Crystal; Space group; Method; Remark; Formation energy [eV per atom]
calcium silver antimonide CaAg₄Sb₂; R3̄m; r²SCAN; doubtful: it includes the strain energy of another functional's geometry; -0.32